DFT results

Formula & Case & Method & Remark & Result \\
\hline
bare, unpassivated (110) RuAl & surface Ru atom (bonded to 6 Al and 4 Ru, and to O of the adsorbate; 0.1 Å above the adsorbate-free surface's top heavy atom) beside intact adsorbed SiMe3(OH), coverage 1.00 per nm² & PBEsol ΔSCF on r²SCAN+rVV10 geometries & its lab check passed, but had no case like this & core-level Ru 3d5/2 binding-energy shift (relative to the substrate's own line) 0.12 eV \\
bare Ru(0001) & Ru atom (in C10H9Ru; bonded to 10 C) of the adsorbed product of the step RuCp2 → C10H9Ru* + H* (RuCp2 dissociates at a C-H bond of a ring), coverage 0.99 per nm² & RPBE ΔSCF on r²SCAN+rVV10 geometries & not checked against measurements; the product may have lower forms; less sure for a transition metal in a compound & core-level Ru 3d5/2 binding-energy shift (relative to Ru bonded to 10 C in gaseous RuCp2, after adding the adsorbate-free surface's work function) -0.61 eV \\